Computed values

At the PBEsol on HSE06 geometries level, Be on Si's site next to Mg on Si's site in 4H-SiC (P63mc) (4H polytype, charge -1, spin 1/2, on the hexagonal site of Si and the hexagonal site of Si, about C1 symmetry, nucleus: C with 3 Si at 1.86 to 1.91 Å, 5.5 Å from the atom with the most spin) (remark: may be spin-contaminated) shows an A_iso(¹³C) of -1.48 MHz, an anisotropic ¹³C HFC A_aniso (A∥ = A_iso + 2A_aniso) of -0.86 MHz and a net spin within the atom's Voronoi cell of -0.008 electrons.
According to DD-PBE0 on HSE06 geometries, W on C's site in C (Fd-3m) (charge -1, spin 1/2, about D2d symmetry, nucleus: C with 4 C at 1.50 to 1.56 Å, 2.58 Å from the atom with the most spin, mean of 4 alike) has an A_iso(¹³C) of 56.9 MHz, an anisotropic ¹³C HFC A_aniso (A∥ = A_iso + 2A_aniso) of 2.28 MHz and a net spin within the atom's Voronoi cell of 0.024 electrons.